Ag(111) under 1.5% biaxial tensile strain | r2SCAN+rVV10 | d-band center ε$_{d}$ (top-layer Ag, vs. E$_{F}$): -4.40 eV